GaN, substitutional Cd on the Ga site neighboring substitutional Zn on the Ga site (CdGa–ZnGa), charge -1, spin 1/2, about C1 symmetry, nucleus: Ga with 4 N at 1.91 to 1.95 Å, 1.91 Å from the atom with the most spin by PBEsol on HSE06 geometries (remark: the isotropic part lacks core polarization) -> A_iso(⁶⁹Ga) -55.2 MHz, Ga-69 dipolar hyperfine constant A_dip (A∥ = A_iso + 2A_dip) -1.76 MHz